First-principles data

r²SCAN run on Pd₃Cu₂Ge₄ (P6₃/mmc, #194) finished: net spin moment = 0.00 μ_B/atom
r²SCAN run on filled skutterudite LaOs₄Sb₁₂ finished: net spin moment = 0.00 μ_B/atom
r²SCAN run on Yb₂InSn₂ (P4bm, #100) finished: net spin moment = 0.00 μ_B/atom
r²SCAN+rVV10 run on Cd₃SnTe (R3m, #160) finished: net spin moment = 0.00 μ_B/atom